Calculated properties

Compound & Symmetry & Method & Remark & Result \\
\hline
AsFeHf & Pnma & r2SCAN & - & net magnetic moment 0.00 μB/atom \\
NdZn4SbAs3 & R3m & r2SCAN & 4f moments left out & net magnetic moment 0.00 μB/atom \\
B$_{4}$NpOs & Pbam & r2SCAN & - & density 12.61 g/cm³; energy above competing phases -33 meV/atom; cohesive energy 6.76 eV/atom; states at Fermi level 0.35 per eV per atom \\
NiTe$_{6}$Ti$_{3}$ & P$\bar{3}$1c & r2SCAN & - & density 6.53 g/cm³; energy above competing phases 63 meV/atom; cohesive energy 3.93 eV/atom; states at Fermi level 0.46 per eV per atom \\
GaInMnO$_{4}$ & R3m & r²SCAN+U+rVV10 & - & formation energy -2.03 eV/atom \\
AsCuF$_{7}$ & Imma & r²SCAN+rVV10 & - & density 3.85 g/cm³; energy above competing phases -38 meV/atom; cohesive energy 3.64 eV/atom \\
C$_{6}$La$_{2}$MnSb & R3m & r²SCAN+rVV10 & - & volume 15.3 Å³/atom \\
H$_{3}$NaO$_{8}$S$_{2}$ & P1 & HSE06 & - & computed band gap 7.87 eV \\